DFT results

When H_i defect in amorphous In-Ga-Zn oxide, cation ratio In:Ga:Zn = 1:4:1 (model 6 (174 atoms/cell)) is calculated with HSE06 + transition-state theory with r2SCAN prefactors (remark: a learned potential made the glass; the activation energy is too high, to judge by measurements), the Arrhenius pre-exponential of the diffusivity as log10(D$_0$ in cm²/s), q = +1, T = 100–400 °C is -1.0. When Ta on Hf's site next to interstitial H in HfZrO4 in Pc (polar orthorhombic phase, Hf and Zr in alternate (001) planes, charge -1, C1 symmetry, local vibrational mode: the 2nd highest of 3) is calculated with r2SCAN, the harmonic frequency ω is 1450 cm-1 and the harmonic frequency with the defect's H replaced by D is 1040 cm-1. We ran r2SCAN+rVV10//rev-vdW-DF2 on the reaction Ni(iPr-dad)2* + O* → Ni(iPr-dad)* + CH3CH(CH3)NCH(O)CHNCH(CH3)CH3* on Ni(111) (iPr-dad: 1,4-diisopropyl-1,4-diazabutadiene) (remark: this method puts whole depositions too far uphill) and found that its surface reaction energy ΔE, each adsorbate in its own cell is 0.21 eV. We ran r2SCAN on an O atom (bonded to 2 In and 1 Zn at 1.87 to 2.13 Å) in a-In-Zn-O (cation ratio In:Zn = 2:1) (defect-free, melt-quenched sample 3) (remark: such values missed their lab check; a learned potential made the glass) and found that its C_Q(¹⁷O) is 4.58 MHz and its electric field gradient asymmetry parameter is 0.37. We ran ωB97M-V/C-PCM//B3LYP-D4 on the aqueous cleavage of the Si-N bond of Si(NH$_2$)$_2$(OH)-NH$_2$ (a cluster model of silicon nitride) by the HO$_2$⁻ anion with its O-O bond intact (associative pathway, 3 additional explicit waters, etchant concentration 1 mol/L) (remark: this method missed its lab check) and found that its ΔG(separated reactants → adduct IM3) at 25 °C is 8.9 kJ mol⁻¹, its Gibbs free energy change at 25 °C on going from the separated reactants to transition state 4 (breaking of the Si-N bond) is 3.1 kJ mol⁻¹ and its Gibbs free energy of the product complex relative to the separated reactants at 25 °C is -25.6 kJ mol⁻¹. When Mg diffusion along the coincidence interface of Cu(111) with Si-terminated 3C-SiC(111) (matched at 13:9 surface cells, rotated by 13.9°, SiC strained by -1.4% and -1.4%) is calculated with r2SCAN (remark: this method missed its lab check; an idealized interface), the segregation energy referenced to the solute's lowest-energy site in bulk Cu (negative values favor segregation) is -0.27 eV. We ran HSE06 ΔSCF on r2SCAN geometries on a Ga atom (neighbours O at 1.82, 1.83 and 1.93 Å; H at 1.63 Å; nearest metal Ga at 3.05 Å; 1.63 Å from the defect) at an O vacancy holding one H (charge +1; as H on metal; the missing O was bonded to 1 Ga and 2 Zn; nearest metals Ga at 1.7 Å, Zn at 2.0 Å, Zn at 2.2 Å, Zn at 2.9 Å and Zn at 3.8 Å) in a-Ga-Zn-O (cation ratio Ga:Zn = 1:1) (remark: not checked against measurements; a learned potential made the glass; without the cell's charged background, about 0.2 eV higher per unit of positive charge) and found that its Ga 2p chemical shift in binding energy, referenced to the average of all Ga sites in the defect-free film is 0.55 eV. When the gas-phase ion-pair formation e⁻ + Si(NMe2)(OMe)3 → Si(OMe)3⁻ + NMe2⁺ (rearranged) + e⁻ is calculated with ωB97M-V//ωB97X-D3(BJ) (remark: not checked against measurements), the thermochemical threshold at 0 K is 8.68 eV. When the reaction Sn-O + H2O → Sn-OH + H-O of one molecule with one Sn-O bond in ZnSnO$_3$ glass (at one 2.02 Å bond chosen for a low-lying TS, where the attacked Sn has 5 O neighbors and the leaving O has 1 Zn and 2 Sn, at 117° and 141° to the bond) is calculated with r2SCAN+rVV10 (remark: not checked against measurements; a learned potential made the glass; other bonds change too; the search is unsure in glasses with a metal; the energy may include a settling of the glass), the energy of the molecular precursor state relative to the gas-phase molecule plus the empty glass is -0.15 eV. When an ordered monolayer of the amine C8H19N (R-NH2 → RNH2*, R = octyl) on clean rutile GeO$_2$ (110) surface (coverage 2.8 molecules nm⁻², 1 per surface cell) is calculated with optB88-vdW on rev-vdW-DF2 geometries (remark: not checked against measurements; sensitive to the slab's thickness), the per-molecule reaction energy ΔE$_r$ (from the uncoated surface and gaseous reactant, ΔE$_r$ < 0 favorable) is -2.73 eV. We ran PBEsol on the band of the symmetric Si-Cl stretch of Cl bonded to Si (mixed with the Si-Si stretch of Si bonded to three Cl and Si; the higher in wavenumber of 2 such; one mode per cell) at the reacting site after the step SiHCl3(g) → SiCl3* + H* (at the two atoms of one dimer (bare Si and bare Si)) on clean Si(001)-(2×1) surface (2.4 nm² per periodic cell) (remark: not checked against measurements; the product may have lower forms) and found that its infrared band strength per cell for out-of-plane polarisation is 12 km/mol. When an O atom (bonded to 4 In; 3.10 Å from the defect) at interstitial H (charge -1; as a hydroxyl; nearest metals In at 2.4 Å, In at 2.6 Å, In at 2.6 Å, In at 2.9 Å and In at 2.9 Å) in amorphous In2O3 is calculated with LAK on r2SCAN geometries (remark: such values missed their lab check; a learned potential made the glass; it may ionize in a larger cell; metals trap two of the electrons, and in HSE06 such forms are almost never as stable as charge +1; includes a lasting rearrangement of the glass; the sign means little, as η is near 1), the C_Q(¹⁷O) is -1.48 MHz. We ran HSE06-D3(BJ)//r2SCAN+rVV10 on the etch reaction FeCl2(s) + 2 HI(g) → FeI2(g) + 2 HCl(g) of FeCl$_2$ in its bulk form in C2/m (remark: only r2SCAN+rVV10 has a lab check's verdict) and found that its energy of the overall reaction per atom removed is 1.97 eV. We ran r2SCAN on an extra Ti atom in amorphous W64B20N16 (relaxed from the largest voids, mean over sites) (remark: a learned potential made the glass) and found that its QTAIM charge of Ti at the saddle point of the hop with the smallest migration barrier is 1.47 e, its atomic volume of Ti from Bader analysis, saddle point of the easiest hop is 9.2 Å3, its magnetic moment of Ti at the easiest hop's saddle is 0 Bohr magnetons and its nearest-neighbour distance of Ti at the saddle point of the lowest-barrier hop is 1.99 angstrom. We ran ωB97M-V/SMD//B3LYP-D4 on breaking of the Ge-H bond of GeH$_3$-H by HF$_2$⁻ ions accompanied by NH$_4$⁺ in aqueous solution (extra explicit H2O: 3, etchant: 1 mol/L, preassociated, pathway: direct, no adduct) (remark: this method missed its lab check) and found that its Gibbs free energy of association of the separated reactants into the reactant complex at 25 °C is 29.5 kJ mol⁻¹, its ΔG(separated reactants → TS) at 25 °C for Ge–H rupture accompanied by Ge–F formation and H transfer is 127.5 kJ mol⁻¹ and its Gibbs free energy of the product complex relative to the separated reactants at 25 °C is 14.1 kJ mol⁻¹. When a free-standing 0.45 nm diameter [100] nanowire of Ta2Si in I4/mcm (6 atoms per repeat, as Ta4Si2, 300 K, current along the wire) is calculated with RPBE on rescaled r2SCAN geometries (remark: not checked against measurements), the conductance in the ballistic limit is 2.49 G₀, the ballistic conductance per unit cross-sectional area is 1.21 ×10¹⁵ S/m², the per-area ballistic conductance ratio (G/A)/(G/A)_bulk is 3.03 and the electrical conductivity normalized to the bulk value for the same constant relaxation time is 3.75. We ran HSE06 on B on Si's site next to Ge on Si's site in 4H-SiC in P63mc (4H polytype, charge 0, spin 1/2, on the hexagonal site of Si and the hexagonal site of Si, about C1 symmetry, nucleus: C with 3 Si at 1.86 Å, with the most spin) and found that its ¹³C isotropic hyperfine parameter a$_{iso}$ is 81.7 MHz, its ¹³C anisotropic hyperfine parameter b (A∥ = a + 2b) is 52.6 MHz, its net spin within the atom's Voronoi cell is 0.588 electrons, its atomic s spin population ρ$_s$ (PAW sphere) is 0.022 electrons and its atomic p spin population ρ$_p$ (PAW sphere) is 0.298 electrons. We ran r2SCAN+rVV10 on the ligand transfer F* + SiFCl3 → Cl* + SiF2Cl2, which hands Cl to a top Hf atom (originally bonded to 5 F and 3 O) on m-HfO$_2$($\bar{1}$11) fluorinated to 18.3 F per nm² (1.31 nm² slab cell) (remark: other bonds change too; the product has a lower form; the starting site has a lower form; the surface is metastable, as it has a lower form) and found that its length of the newly formed Cl-Hf bond in the product is 2.61 angstrom. When the etch step CHF3(g) → CHF (on 4 Nb) + 2 F (each on 3 Nb) (CHF3 breaking its C-F bond) on clean Nb(110) (1.23 nm² slab cell) is calculated with transition-state theory on r2SCAN+rVV10 (remark: not checked against measurements), the common logarithm of the reaction frequency per free site in s⁻¹ at 25 °C, gas supplied at 1 Torr is -3.9, the common logarithm of the reaction frequency per free site in s⁻¹ at 250 °C, gas supplied at 1 Torr is -1.0, the common logarithm of the reaction frequency per free site in s⁻¹ at 600 °C, gas supplied at 1 Torr is 0.8, the log10 of the kinetic constant in s⁻¹ for the adsorbed molecule passing over the barrier at 25 °C is 3.2 and the log10 of the kinetic constant in s⁻¹ for the adsorbed molecule passing over the barrier at 250 °C is 7.2. When a C atom (in C8H13Pt; bonded to 3 H and Pt; one of 2 alike) of reacted Pt(MeCp)Me3 (split into C8H13Pt (on Ge) and CH3 (on Ge)) on clean Ge(100)-p(2×2) surface with asymmetric dimers (areal coverage of 0.78 per square nanometer) is calculated with r2SCAN ΔSCF on r2SCAN+rVV10 geometries (remark: its lab check passed, but had no case like this; other products may be lower), the C 1s core-level binding energy (CLBE, from the surface's pre-adsorption vacuum level, aligned to one measured peak) is 288.66 eV. When cleavage through a sheet of In on Cu sites in the (111) plane of Cu in Fm$\bar{3}$m (18.09 In atoms/nm² (1 per primitive in-plane cell), charge-neutral supercell, cleaved between atomic layers 2.06 Å apart) is calculated with RPBE on rescaled r2SCAN geometries (remark: not checked against measurements), the relaxed cleavage energy (sum over both faces) is 0.763 J m-2. When a short-circuited V(001)/KNbO$_3$(001)/V(001) capacitor with a tetragonal P4mm film (17 cation planes thick, ending in KO, bcc V strained to fit the film, started as one domain, polarity named as it started, planes counted from the interface that the polarization points away from) is calculated with r2SCAN+rVV10 (remark: not checked against measurements; the electrode is strained by up to 5.8%; the film split into two opposed domains, so its polarization and field are only means), the avg. cation Bader charge, cation plane no. 13 is 0.83 e, the avg. cation Bader charge, cation plane no. 14 is 2.82 e, the avg. cation Bader charge, cation plane no. 15 is 0.83 e, the avg. cation Bader charge, cation plane no. 16 is 2.78 e and the avg. cation Bader charge, cation plane no. 17 is 0.78 e. When the surface step CH$_2$CCH(CH$_2$)O* + O* → CH$_2$CH(O)CCH* + OH* on the (100) face of rhodium is calculated with harmonic transition-state theory on r2SCAN+rVV10//rev-vdW-DF2 (remark: the same calculation in rev-vdW-DF2 missed its lab check on barriers; a lower path, on which other bonds change too, may exist), the log10 of the forward rate coefficient in s⁻¹ per surface site at 200 °C, for unit coverages of the reactants is 1.3, the log10 of the forward rate coefficient in s⁻¹ per surface site at 300 °C, for unit coverages of the reactants is 3.3, the log10 of the forward rate coefficient in s⁻¹ per surface site at 400 °C, for unit coverages of the reactants is 4.7 and the base-10 logarithm of the per-site reverse rate constant in s⁻¹ at 300 °C and unit coverages is 0.0. When a C atom (bonded to H and 2 C, and to W of the surface; one of 2 alike) of intact adsorbed PhSH on clean W(110) (areal coverage of 0.88 per square nanometer) is calculated with RPBE ΔSCF on r2SCAN+rVV10 geometries (remark: not checked against measurements; at best metastable, as a reacted form is lower), the core-level C 1s binding-energy shift (relative to C bonded to H and 2 C in gaseous PhSH, C-C 1.39 Å, the higher in binding energy of 2 such, after adding the adsorbate-free surface's work function) is -1.60 eV.